Computed values

Calculations on TlGaSSe (space group P63mc) (+3.6% biaxial strain in the (0001) plane, other dimensions held) with r2SCAN+D3(BJ) yield a strain energy of 19.13 meV/atom and a mean in-plane normal stress in the tension-positive convention of 3.029 GPa. With PET-OMAD-S (machine-learned potential), we obtain for rock-salt ZnO (+1.5% equibiaxial strain in (110), other strain components zero) a strain energy of 5.131 meV/atom and a mean in-plane normal stress in the tension-positive convention of 5.506 GPa. With Tersoff (force field), we obtain for zinc-blende GaAs (space group F-43m) (applied [110]–[001] shear of +1.5%) a strain energy of 0.621 meV/atom and a τ_shear of 0.588 GPa. With GGA-PBEsol, we obtain for TlSbF4 (space group C2) (+2% biaxial strain in the (001) plane) a strain energy of 0.928 meV/atom and a mean in-plane normal stress in the tension-positive convention of 0.368 GPa. With r²SCAN, we obtain for CuF3 (space group R-3c) (+1.2% biaxial strain in the (10-10) plane) a strain energy of 0.972 meV/atom and a mean in-plane normal stress in the tension-positive convention of 1.213 GPa. Calculations on tetradymite-type Bi2Se2Te (-1.5% (0001) biaxial strain) with r2SCAN+D3(BJ) yield a strain energy of 3.584 meV/atom and a mean in-plane normal stress in the tension-positive convention of -1.261 GPa. Calculations on ordered Hg0.6Zn0.4Te (space group I-4m2) (-2.4% uniaxial strain parallel to [001]) with r2SCAN+D3(BJ) yield a strain energy of 1.614 meV/atom and a σ (uniaxial, tension positive) of -0.649 GPa. With GGA-PBEsol, we obtain for akimotoite (MgSiO3) (space group R-3) (applied [11-20]–[0001] shear of +2.25%) a strain energy of 1.415 meV/atom and a τ_shear of 2.283 GPa. With r²SCAN, we obtain for ordered Cd0.2Zn0.8Se (space group R3m) (-0.75% (0001) biaxial strain) a strain energy of 0.998 meV/atom and a mean in-plane normal stress in the tension-positive convention of -0.904 GPa. With GGA-PBEsol, we obtain for ordered In0.25Ga0.5Al0.25Sb0.5As0.5 (space group Cm) (-2% uniaxial strain parallel to [001]) a strain energy of 2.845 meV/atom and a σ (uniaxial, tension positive) of -1.679 GPa. Calculations on Ba2PbF6 (space group Immm) (-0.8% (010) biaxial strain) with SevenNet-l3i5+D3(BJ) (machine-learned potential) yield a strain energy of 0.749 meV/atom and a mean in-plane normal stress in the tension-positive convention of -0.778 GPa. Calculations on NaH2N (space group P-42_1m) (-1.5% equibiaxial strain in (001), other strain components zero) with r2SCAN+D3(BJ) yield a strain energy of 1.066 meV/atom and a mean in-plane normal stress in the tension-positive convention of -1.266 GPa. With PET-OMAD-S (machine-learned potential), we obtain for MoN (space group P6_3/mmc) (-2.4% (10-10) biaxial strain) a strain energy of 22.18 meV/atom and a mean in-plane normal stress in the tension-positive convention of -15.78 GPa. Calculations on AlBAs2 (space group R3m) (-2% uniaxial strain parallel to [1-100]) with GGA-PBEsol yield a strain energy of 3.474 meV/atom and a σ (uniaxial, tension positive) of -3.065 GPa. Calculations on LuNi2Si2 (space group I4/mmm) (+2% uniaxial strain along [100]) with PET-OMat-S (machine-learned potential) yield a strain energy of 3.329 meV/atom and a σ (uniaxial, tension positive) of 3.738 GPa. With MACE-MPA-0 (machine-learned potential), we obtain for Be2PN3 (space group Cmc2_1) (+0.75% uniaxial strain parallel to [001]) a strain energy of 0.728 meV/atom and a σ (uniaxial, tension positive) of 3.924 GPa.